First-principles data

## N1 P3 Zr4 [Pm-3m, #221]
PBEsol results
remark: doubtful: the cell and its end members may not have kept one structure
alloy formation enthalpy from the Fm-3m parent compounds ZrP and ZrN: 259.8 meV atom⁻¹